Simulation summary

Ru4Al3Sn in Im-3m | LDA (remark: doubtful: it includes the strain energy of another functional's geometry) | enthalpy of mixing ΔH_mix from the Pm-3m end members RuAl and RuSn 11.20 meV/atom